heterobilayer of SnSSe over GaSe, AbbA CbA stacked, with the SnSSe layer's S, Sn and Se planes in that order going up, stacking listed bottom to top, anions in uppercase, layers strained to a common in-plane lattice constant / rev-vdW-DF2 (remark: not checked against measurements; sensitive to the choice of valence shells) / E_rel (reference stacking: AbbA BaC): -9.98 meV per unit cell / interlayer separation measured between the facing planes of atoms: 2.978 Å
heterobilayer of HfSSe over GaSe, AbbA CbA stacked, with the HfSSe layer's Se, Hf and S planes in that order going up, stacking listed bottom to top, anions in uppercase, layers strained to a common in-plane lattice constant / rev-vdW-DF2 (remark: not checked against measurements; sensitive to the choice of valence shells) / E_rel (reference stacking: AbbA BaC): -14.78 meV per unit cell / interlayer separation measured between the facing planes of atoms: 3.101 Å